Calculated properties

- Hf₂SnGeO₈ in Immm, orthorhombic, under 7.5 GPa pressure: PBEsol atomic volume 11.3 A^3/atom
- HfPtS2Se2 in Pm: PET-OMAD-S+D3(BJ) (machine-learned potential) atomic volume 19.6 A^3/atom
- Ru₂CoNiSi₈ in R3m, rhombohedral, under 8 GPa pressure: MACE-MPA-0 (machine-learned potential) atomic volume 13.6 A^3/atom
- CoMn in Pm3̄m, cubic: MACE-MPA-0 (machine-learned potential) atomic volume 11.9 A^3/atom
- Hg₃Zn₂SeTe₄ in R3m, rhombohedral: Stillinger-Weber (force field) atomic volume 30.2 A^3/atom
- Mg2CdZnO4 in Pm, -0.8% biaxial strain in the (001) plane: PBE atomic volume 13.2 A^3/atom
- PbGeSb₂TeSe₄ in Cm, monoclinic: PBE atomic volume 30.5 A^3/atom
- NbWMo₂S₈ in Pmm2, orthorhombic: PBE+D3(BJ) atomic volume 17.6 A^3/atom
- Al₂Ni in Immm, orthorhombic: PBEsol atomic volume 13.2 A^3/atom
- ZnNi₂O₄ in Cmcm, orthorhombic: PBEsol (remark: not the ground state; doubtful) atomic volume 8.8 A^3/atom
- PbSiGe₂ in P4̄m2, tetragonal: PBE atomic volume 27.0 A^3/atom
- Hf₂MoN₃ in Immm, orthorhombic, under 12 GPa pressure: PBE atomic volume 10.8 A^3/atom